Compound & Symmetry & Theory & Result \\
\hline
orthorhombic In₃IBr₂ & Cmcm, orthorhombic & r²SCAN & optical permittivity ε_opt 7.94 \\
tetragonal KTl₄S₂I & I4/mcm, tetragonal & r2SCAN+rVV10 & average volume per atom 30.3 Å³/atom \\
orthorhombic Na₂CdSiO₄ & Pmn2₁, orthorhombic & r²SCAN & low-frequency dielectric constant 5.8 \\
orthorhombic SbSeBr (antimony selenide bromide) & Pnma, orthorhombic & HSE06+D3 & total magnetic moment per atom 0.00 μB/atom \\
orthorhombic NbO₂Cl (niobium dioxychloride) & Ama2, orthorhombic & r2SCAN+rVV10 & crystal density 3.66 g/cm^3; decomposition energy (negative if stable) 24 meV atom⁻¹; cohesive energy E_c 5.96 eV atom⁻¹ \\
rhombohedral Ba₁₀N₅Br₄Cl & R-3m, rhombohedral & r2SCAN+rVV10 & calculated Kane parameter E_p for the transition across the lowest direct bandgap 0.01 eV \\
orthorhombic Cs₂Se₂ & Immm, orthorhombic & r2SCAN+rVV10 & pressure derivative of the average refractive index (dn/dP) 47.23 10⁻³ per GPa; maximum M_2 (longitudinal acoustic mode) 100.7 10⁻¹⁵ s³/kg; largest Brillouin scattering figure of merit n⁷p²/ρv 705.6 10⁻⁹ m² s/kg \\
tetragonal SrIn₄ & I4/m, tetragonal & PBEsol & average volume per atom 27.4 Å³/atom \\